DFT results

Formula & Symmetry & System & Method & Remark & Result \\
\hline
CaZrPd$_2$ & P4/mmm & - & optB88-vdW & - & mean atomic volume 21 Å^3/atom \\
Ca6InGaO2 & Fm-3m & at 4 GPa & r2SCAN & without LO-TO splitting & maximum zone-center phonon frequency (no LO-TO splitting) 370 cm^-1 \\
KHBr$_2$ & R$\bar{3}$m & -1.2% uniaxial strain along [1-100] & TPSSh & - & mean atomic volume 39 Å^3/atom \\
In$_3$AlAs$_4$ & P3m1 & +0.75% biaxial strain in the (0001) plane & PBEsol & without LO-TO splitting & maximum zone-center phonon frequency (no LO-TO splitting) 342 cm^-1 \\